DFT results

When the (110) orthorhombic Mg2Sc3Ni2 surface (Cmmm) (3.6 Å thick layer) is calculated with DFT-HSE06, the theoretical band gap is 0.00 eV.